crystal, space group, theory, nearest-neighbour Ge–Ge distance [angstrom], nearest-neighbour Fe–Ge distance [angstrom], nearest-neighbour Y–Ge distance [angstrom]
hexagonal YFe6Ge6, #191, DFT (r2SCAN), 2.51, 2.52, 2.83